DFT results

Compound	Case	Method	Remark	Result
gaseous Mo(NtBu)2(NEtMe)2	-	PBE0-D3(BJ)	-	dipole moment μ 0.21 D; ε<sub>HOMO</sub> -5.48 eV; calculated H-L gap 5.01 eV; zero-point energy (ZPE) 1243.4 kJ/mol; standard-state entropy at 298 K 731 J/(mol K); wavenumber of the strongest IR-active mode in the harmonic approximation 1274 cm^-1
gaseous WEtCl5	name: pentachloro(ethyl)tungsten	ωB97M-V without VV10//ωB97X-D3(BJ)	-	molecular dipole moment 2.42 D
gaseous C6F5	name: pentafluorophenyl radical	ωB97M-V without VV10//ωB97X-D3(BJ)	-	molecular dipole moment 0.55 D
isolated Nb⁰–Os⁰ atom pair	lowest electronic state found, positive if the Os end is positive	scalar-relativistic r2SCAN	-	dipole moment at R = 0.35 Å -0.78 D; dipole moment at R = 0.4 Å -2.29 D; dipole moment at R = 0.45 Å -3.40 D; dipole moment at R = 0.5 Å -1.03 D; dipole moment at R = 0.6 Å -3.97 D; dipole moment at R = 0.7 Å -5.03 D
an isolated pair of neutral Sb and Te atoms	lowest electronic state found, positive if the Te end is positive	scalar-relativistic r2SCAN	-	dipole moment at R = 1.4 Å 0.81 D; dipole moment at R = 1.5 Å 0.78 D; dipole moment at R = 1.6 Å 0.73 D; dipole moment at R = 1.8 Å 0.52 D; dipole moment at R = 2 Å 0.18 D; dipole moment at R = 2.2 Å -0.27 D
gaseous As(NMe2)	-	PBE0-D3(BJ)	a ground state's spin is unsure	dipole moment μ 2.24 D; ε<sub>HOMO</sub> -5.12 eV; calculated H-L gap 2.90 eV; zero-point energy (ZPE) 215.0 kJ/mol; standard-state entropy at 298 K 312 J/(mol K); wavenumber of the strongest IR-active mode in the harmonic approximation 3005 cm^-1
gaseous [Hf(SMe)4]2	-	PBE0-D3(BJ)	-	dipole moment μ 2.01 D; ε<sub>HOMO</sub> -6.63 eV; calculated H-L gap 4.55 eV; zero-point energy (ZPE) 824.3 kJ/mol; standard-state entropy at 298 K 901 J/(mol K); wavenumber of the strongest IR-active mode in the harmonic approximation 344 cm^-1
gaseous Ni(CO)2(NH3)	name: amminedicarbonylnickel	ωB97M-V without VV10//ωB97X-D3(BJ)	-	molecular dipole moment 5.58 D
isolated Fe⁰–Ni⁰ atom pair	lowest electronic state found, positive if the Ni end is positive	scalar-relativistic r2SCAN	-	dipole moment at R = 0.25 Å -0.42 D; dipole moment at R = 0.3 Å -2.17 D; dipole moment at R = 0.35 Å -1.67 D; dipole moment at R = 0.4 Å -2.27 D; dipole moment at R = 0.45 Å -1.19 D; dipole moment at R = 0.5 Å -0.77 D
gaseous C17H45GeN3Si4 (SMILES CC(C)(C)C1=[N+]([Si](C)(C)C)[Ge-]([N]([Si](C)(C)C)[Si](C)(C)C)[N]1[Si](C)(C)C)	from the crystal with space group P21/c, 4 formula units per primitive cell	rev-vdW-DF2	-	molecular dipole moment 3.15 D; mean Ge-N bond length 2.028 Å; mean Si-N bond length 1.755 Å; mean Si-C bond length 1.885 Å
gaseous AsH(vinyl)	name: hydrido(vinyl)arsenic	ωB97M-V without VV10//ωB97X-D3(BJ)	-	molecular dipole moment 0.87 D
gaseous Co(HCOO)(acac)	acac: acetylacetonate	ωB97X-D3(BJ)	-	molecular dipole moment 3.56 D
gaseous ScCp2(OiPr)	-	PBE0-D3(BJ)	-	dipole moment μ 0.62 D; ε<sub>HOMO</sub> -6.13 eV; calculated H-L gap 4.86 eV; zero-point energy (ZPE) 698.4 kJ/mol; standard-state entropy at 298 K 525 J/(mol K); wavenumber of the strongest IR-active mode in the harmonic approximation 802 cm^-1
gaseous Zr(tBu)(NMe2)3	-	PBE0-D3(BJ)	-	dipole moment μ 1.86 D; ε<sub>HOMO</sub> -5.52 eV; calculated H-L gap 5.19 eV; zero-point energy (ZPE) 954.7 kJ/mol; standard-state entropy at 298 K 636 J/(mol K); wavenumber of the strongest IR-active mode in the harmonic approximation 2962 cm^-1
gaseous SnCl3	-	ωB97X-D3(BJ)	-	molecular dipole moment 2.12 D
isolated As⁰–Hg⁰ atom pair	lowest electronic state found, positive if the Hg end is positive	scalar-relativistic r2SCAN	-	dipole moment at R = 1.4 Å 0.99 D; dipole moment at R = 1.5 Å 1.30 D; dipole moment at R = 1.6 Å 1.57 D; dipole moment at R = 1.8 Å 2.02 D; dipole moment at R = 2 Å 2.38 D; dipole moment at R = 2.2 Å -0.19 D
gaseous [GaMe2(SH)]2	-	PBE0-D3(BJ)	-	dipole moment μ 1.18 D; ε<sub>HOMO</sub> -7.43 eV; calculated H-L gap 6.87 eV; zero-point energy (ZPE) 432.5 kJ/mol; standard-state entropy at 298 K 536 J/(mol K); wavenumber of the strongest IR-active mode in the harmonic approximation 772 cm^-1
gaseous HfH(CH3O)2Cp	-	ωB97X-D3(BJ)	-	molecular dipole moment 2.60 D
isolated Ge⁰–La⁰ atom pair	lowest electronic state found, positive if the La end is positive	scalar-relativistic r2SCAN	-	dipole moment at R = 1.3 Å 5.16 D; dipole moment at R = 1.4 Å 4.29 D; dipole moment at R = 1.5 Å 3.59 D; dipole moment at R = 1.6 Å 3.53 D; dipole moment at R = 1.8 Å 4.92 D; dipole moment at R = 2 Å 4.48 D
gaseous GeF2Cl	name: chlorodifluorogermyl radical	ωB97M-V without VV10//ωB97X-D3(BJ)	-	molecular dipole moment 2.01 D
gaseous TeH(OEt)	name: ethoxohydridotellurium	ωB97M-V without VV10//ωB97X-D3(BJ)	-	molecular dipole moment 1.19 D
gaseous SiBr3CH2CH3	-	ωB97X-D3(BJ)	-	molecular dipole moment 2.09 D
isolated Ge⁰–Rh⁰ atom pair	lowest electronic state found, positive if the Rh end is positive	scalar-relativistic r2SCAN	-	dipole moment at R = 0.7 Å -2.38 D; dipole moment at R = 0.8 Å -2.37 D; dipole moment at R = 0.9 Å -0.83 D; dipole moment at R = 1 Å -0.04 D; dipole moment at R = 1.1 Å -2.57 D; dipole moment at R = 1.2 Å -2.05 D
isolated Br⁰–Bi⁰ atom pair	lowest electronic state found, positive if the Bi end is positive	scalar-relativistic r2SCAN	-	dipole moment at R = 1.4 Å -2.25 D; dipole moment at R = 1.5 Å -2.19 D; dipole moment at R = 1.6 Å -2.00 D; dipole moment at R = 1.8 Å -1.34 D; dipole moment at R = 2 Å -0.43 D; dipole moment at R = 2.2 Å 0.60 D
gaseous Pt(SiH3)2(CH3)2(cod)	cod: 1,5-cyclooctadiene	ωB97X-D3(BJ)	-	molecular dipole moment 4.79 D
gaseous [ZrI4]2	-	PBE0-D3(BJ)	-	dipole moment μ 1.20 D; ε<sub>HOMO</sub> -7.48 eV; calculated H-L gap 3.68 eV; zero-point energy (ZPE) 15.6 kJ/mol; standard-state entropy at 298 K 680 J/(mol K); wavenumber of the strongest IR-active mode in the harmonic approximation 242 cm^-1
gaseous MoO2(NMe2)	name: (dimethylamido)dioxomolybdenum	ωB97M-V without VV10//ωB97X-D3(BJ)	-	molecular dipole moment 5.39 D
gaseous CuC5F3H4N2, the monomer of Cu3(C5H4F3N2)3 (C5H4F3N2 has SMILES Cc1cc(C(F)(F)F)n[n-]1)	from the crystal with space group Cc, 2 formula units per primitive cell	rev-vdW-DF2	-	molecular dipole moment 7.84 D
gaseous [Y(SMe)3]2	-	PBE0-D3(BJ)	-	dipole moment μ 0.02 D; ε<sub>HOMO</sub> -6.57 eV; calculated H-L gap 4.70 eV; zero-point energy (ZPE) 616.9 kJ/mol; standard-state entropy at 298 K 740 J/(mol K); wavenumber of the strongest IR-active mode in the harmonic approximation 351 cm^-1
gaseous AsH2(NHMe)	-	PBE0-D3(BJ)	-	dipole moment μ 1.07 D; ε<sub>HOMO</sub> -6.92 eV; calculated H-L gap 6.52 eV; zero-point energy (ZPE) 184.1 kJ/mol; standard-state entropy at 298 K 304 J/(mol K); wavenumber of the strongest IR-active mode in the harmonic approximation 2084 cm^-1
gaseous Ta(NtBu)Me3	-	PBE0-D3(BJ)	-	dipole moment μ 0.47 D; ε<sub>HOMO</sub> -6.93 eV; calculated H-L gap 6.19 eV; zero-point energy (ZPE) 602.6 kJ/mol; standard-state entropy at 298 K 518 J/(mol K); wavenumber of the strongest IR-active mode in the harmonic approximation 1355 cm^-1
gaseous ScCl3(NH2Me)	-	PBE0-D3(BJ)	-	dipole moment μ 5.64 D; ε<sub>HOMO</sub> -8.60 eV; calculated H-L gap 7.09 eV; zero-point energy (ZPE) 187.2 kJ/mol; standard-state entropy at 298 K 421 J/(mol K); wavenumber of the strongest IR-active mode in the harmonic approximation 453 cm^-1